Simulation summary

cubic RuAl [Pm-3m], Nb_Ru center, Δμi ≤ 0 and vacancy E_f ≥ 0 as the only bounds on the rich limits, no limits from other compounds by RPBE on r2SCAN geometries (remark: not checked against measurements) -> solution energy of Nb under Ru-rich conditions, relative to bulk Nb 0.62 eV, solution energy of Nb under Al-rich conditions, relative to bulk Nb -0.65 eV
tetragonal IrO2 [P42/mnm], Ga_O center, Δμi ≤ 0 and vacancy E_f ≥ 0 as the only bounds on the rich limits, no limits from other compounds by r2SCAN (remark: not checked against measurements) -> solution energy of Ga under Ir-rich conditions, relative to bulk Ga 2.72 eV, solution energy of Ga under O-rich conditions, relative to bulk Ga 4.15 eV
tetragonal TiAl3 [I4/mmm], Sb_Ti center by RPBE on r2SCAN geometries (remark: not checked against measurements) -> solution energy of Sb relative to bulk Sb and bulk Ti 3.35 eV
tetragonal Ta4N5 [I4/m], Ca_i center by r2SCAN (remark: not checked against measurements) -> E_sol(Ca) vs. bulk Ca 0.29 eV
orthorhombic Ni2Si [Pnma], Mn_Ni center, lowest-energy inequivalent site, rich limits bounded by the elemental phases or spontaneous vacancy formation, competing compounds not considered by PBEsol on r2SCAN geometries (remark: not checked against measurements) -> solution energy of Mn under Ni-rich conditions, relative to bulk Mn 0.80 eV, solution energy of Mn under Si-rich conditions, relative to bulk Mn -0.14 eV
tetragonal WSi2 [I4/mmm], one S atom captured by the W monovacancy, S neighboring 5 Si, incl. W vacancy formation, μ_S from H2S with H2 as product, μ_W from pure W by r2SCAN (remark: not checked against measurements; vacancy energies converge slowly with the cell's size in this crystal) -> solution energy without ZPE correction 5.52 eV, zero-point-corrected energy of solution ΔE_sol 5.44 eV
hexagonal MoC [P-6m2], Ge_i center by RPBE on r2SCAN geometries (remark: not checked against measurements; it pushes an atom of C off its site) -> E_sol(Ge) vs. bulk Ge 7.00 eV
cubic CoSi2 [Fm-3m], Bi_Si center, Δμi ≤ 0 and vacancy E_f ≥ 0 as the only bounds on the rich limits, no limits from other compounds by RPBE on r2SCAN geometries (remark: not checked against measurements) -> solution energy of Bi under Co-rich conditions, relative to bulk Bi 2.62 eV, solution energy of Bi under Si-rich conditions, relative to bulk Bi 3.24 eV
Pd2Si [P-62m], Mo on Pd's site, the lowest of the inequivalent sites by RPBE on r2SCAN geometries (remark: not checked against measurements) -> solution energy of Mo relative to bulk Mo and bulk Pd 1.67 eV
tetragonal MoSi2 [I4/mmm], Be_Si center by optB86b-vdW on r2SCAN geometries (remark: not checked against measurements; may not be converged with the cell's size) -> solution energy of Be relative to bulk Be and bulk Si 0.46 eV
tetragonal Ta4N3 [I4/mmm], Rh_N center, ordered-vacancy NaCl-type structure, most stable of the symmetry-inequivalent sites by optB86b-vdW on r2SCAN geometries (remark: not checked against measurements) -> heat of solution of rhodium (references: bulk Rh, N2) 6.71 eV
tetragonal Ru2Al3 [I4/mmm], La_Al center, lowest-energy inequivalent site, rich limits bounded by the elemental phases or spontaneous vacancy formation, competing compounds not considered by PBEsol on r2SCAN geometries (remark: not checked against measurements) -> solution energy of La under Ru-rich conditions, relative to bulk La 1.89 eV, solution energy of La under Al-rich conditions, relative to bulk La 3.00 eV
B interstitial in a-Ti42C17N41, optimized from starting points in the largest free-volume pockets, avg. over sites by RPBE on r2SCAN geometries (remark: not checked against measurements; a learned potential made the glass) -> solution energy with bulk boron as the reference state -0.03 eV
Nb4N3 [I4/mmm], La on Nb's site, the lowest of the inequivalent sites by RPBE on r2SCAN geometries (remark: not checked against measurements) -> solution energy of La relative to bulk La and bulk Nb 1.66 eV
HfN [Fm-3m], Sb on N's site, rich limits set by the pure elements or spontaneous vacancies, ignoring other compounds by r2SCAN (remark: not checked against measurements) -> solution energy of Sb under Hf-rich conditions, relative to bulk Sb 7.06 eV, solution energy of Sb under N-rich conditions, relative to bulk Sb 7.95 eV
an extra W atom in hydrogenated amorphous silicon nitride (SiN:H) with 20% H, charge +2, Fermi level at mid-gap, mean over cells' lowest sites by PBEsol on r2SCAN geometries (remark: not checked against measurements; the glass is a bond-switching model; the glass settled further in some cells; this method may prefer other sites) -> solution energy with bulk tungsten as the reference state 4.13 eV, solution energy referenced to the isolated W atom -5.02 eV
single Ge impurity in phosphosilicate glass at 1 P : 8 Si, total charge +3, EF halfway between the band edges, sample mean over cells with the metal at each cell's lowest-energy site by DD-PBE0 on r2SCAN geometries (remark: not checked against measurements; the glass is a bond-switching model) -> solution energy referenced to the isolated Ge atom 1.73 eV
hexagonal NbSi2 [P6222], vanadium replacing Si by r2SCAN (remark: not checked against measurements) -> solution energy of V relative to bulk V and bulk Si 1.50 eV
trigonal V2N [P-31m], Li_V center by optB86b-vdW on r2SCAN geometries (remark: not checked against measurements) -> solution energy of Li relative to bulk Li and bulk V 1.26 eV
orthorhombic ZrSi2 [Cmcm], one B atom captured by the Zr monovacancy, B with 3 Si and 1 Zr neighbours, host Si off its lattice sites, vacancy formation included, B from B2H6 releasing H2, μ_Zr from elemental Zr by RPBE on rescaled r2SCAN geometries (remark: not checked against measurements) -> solution energy without ZPE correction 4.39 eV, heat of solution with the ZPE correction calculated in r2SCAN 4.05 eV
tetragonal CuAl2 [I4/mcm], Sb_Cu center, Δμi ≤ 0 and vacancy E_f ≥ 0 as the only bounds on the rich limits, no limits from other compounds by optB86b-vdW on r2SCAN geometries (remark: not checked against measurements) -> solution energy of Sb under Cu-rich conditions, relative to bulk Sb 2.13 eV, solution energy of Sb under Al-rich conditions, relative to bulk Sb 1.65 eV
MoP [P-6m2], Zn on P's site by RPBE on r2SCAN geometries (remark: not checked against measurements) -> solution energy of Zn relative to bulk Zn and bulk P 2.08 eV
cubic CoSi [P213], He_i center, preferred site, He with 2 Co and 1 Si as neighbors, referenced to gas-phase He by r2SCAN (remark: not checked against measurements) -> solution energy without ZPE correction 6.06 eV, zero-point-corrected energy of solution ΔE_sol 6.16 eV
Sn interstitial in a-ZrO2, charge state 0, ground-state site in each structural model, averaged over models by PBEsol on r2SCAN geometries (remark: not checked against measurements; a learned potential made the glass) -> solution energy with bulk tin as the reference state 2.16 eV, solution energy referenced to the isolated Sn atom -1.40 eV